(011) facet of monoclinic ZrO2 (space group P21/c), with water at a chemical potential of -1.0 eV from a free molecule's energy at 0 K, lowest termination found | r2SCAN+rVV10 (remark: not checked against measurements) | water coverage: 7.9 H2O per nm²
(110) surface of polar orthorhombic (Pmn21) HfO2, with water at a chemical potential of -1.0 eV from a free molecule's energy at 0 K, lowest termination found | r2SCAN+rVV10 (remark: not checked against measurements) | water coverage: 8.6 H2O per nm²